First-principles data

According to DFT-PBEsol, the (100) surface of BaAu2GaGe in P4/nmm (4.6 Å film) (remark: doubtful) has an average DOS within approximately ±0.2 eV of the Fermi level of 0.504 states/eV per atom.

According to DFT-PBEsol, a slab model of the (100) surface of AlMn (about 8 Å thick (on the ordered crystal's own axes), with Sn for the outermost Al) has an average DOS within approximately ±0.2 eV of the Fermi level of 0.658 states/eV per atom, a spin polarization near the Fermi level of -3.04 % and a largest local magnetic moment (spin contribution) of 2.579 μ_B.

According to DFT-HSE06, a slab model of the (110) surface of RhTa8 (about 14 Å thick, with Mo for the outermost Ta) has an average DOS within approximately ±0.2 eV of the Fermi level of 0.785 states/eV per atom.

According to DFT-PBEsol, a (100) film of TiPt8 (about 8 Å thick, with Rh for the outermost Pt) has an average DOS within approximately ±0.2 eV of the Fermi level of 1.514 states/eV per atom.

According to DFT-PBEsol, the (110) surface of Fe3Pt2Ni5 in P4/mmm (7.3 Å film) has an average DOS within approximately ±0.2 eV of the Fermi level of 1.122 states/eV per atom, a spin polarization near the Fermi level of -56.29 % and a largest local magnetic moment (spin contribution) of 3.035 μ_B.

According to DFT-HSE06, a (100) slab of tetragonal AgMgSr6 in I4/mmm (8.6 Å film) has an average DOS within approximately ±0.2 eV of the Fermi level of 0.994 states/eV per atom.

According to DFT-r2SCAN, a slab model of the (001) surface of Au2Ni4Si7 (about 8 Å thick, with Pd for the outermost Ni) has an average DOS within approximately ±0.2 eV of the Fermi level of 0.377 states/eV per atom.

At the DFT-PBEsol level, a (110) slab of orthorhombic AlCr in Imma (8.6 Å film) (remark: doubtful) shows an average DOS within approximately ±0.2 eV of the Fermi level of 0.775 states/eV per atom, a spin polarization near the Fermi level of 5.37 % and a largest local magnetic moment (spin contribution) of 2.160 μ_B.

At the DFT (LDA) level, a (11-20) slab of theta-NTa in P-6m2 (8.8 Å film) shows an average DOS within approximately ±0.2 eV of the Fermi level of 0.522 states/eV per atom.

According to WC, the (10-10) surface of Y3As2Bi in P-3m1 (14.3 Å film) has an average DOS within approximately ±0.2 eV of the Fermi level of 0.294 states/eV per atom.

At the DFT-r2SCAN level, a (110) slab of tetragonal Hf2RuTa in P4/mmm (11.3 Å film) shows an average DOS within approximately ±0.2 eV of the Fermi level of 0.855 states/eV per atom.

According to WC, NiCu in C2/m has an average DOS within approximately ±0.2 eV of the Fermi level of 1.008 states/eV per atom, an average v_F of 2.344 10⁵ m/s, a spin polarization near the Fermi level of -30.67 % and a largest local magnetic moment (spin contribution) of 0.205 μ_B.

At the DFT-HSE06 level, tetragonal B2Fe3 in P4/mbm shows an average DOS within approximately ±0.2 eV of the Fermi level of 0.208 states/eV per atom, a spin polarization near the Fermi level of -28.92 % and a largest local magnetic moment (spin contribution) of 2.948 μ_B.

According to DFT-PBEsol, a (311) slab of bcc Au (3.4 Å film) has an average DOS within approximately ±0.2 eV of the Fermi level of 0.375 states/eV per atom.

At the DFT-r2SCAN level, tetragonal PdZn8 in I4/mmm shows an average DOS within approximately ±0.2 eV of the Fermi level of 0.211 states/eV per atom.

According to vdW-DF2, tetragonal AsLa2Te in P4/mmm has an average DOS within approximately ±0.2 eV of the Fermi level of 0.466 states/eV per atom and an average v_F of 5.661 10⁵ m/s.